First-principles data

With GGA-PBE, we obtain for VRh3Ga2 [P-3m1] a calculated band gap E_g of 0.00 eV.